First-principles data

ordered Sc0.6Ga0.4N (C2/m)
functional: PET-OMAD-S (machine-learned potential)
heat of formation: -1.29 eV atom⁻¹